Compound, Case, Functional, Remark, "Kinetic energy of the atoms that stay (at the run's end, after 383 fs) [eV]", "Gain in potential energy (at the run's end, after 383 fs) [eV]", "Energy carried off by the damping that stands for the surrounding solid (at the run's end, after 383 fs) [eV]"
clean Pt(111), "one impact of a neutral 6.8 eV Xe atom, target at 0 K, bombarded at 30° to the normal, line of incidence 2.00 and 1.15 Å from two Pt atoms in the top surface plane", r2SCAN molecular dynamics, "one trajectory, not a mean", 1.99, 1.14, 0.79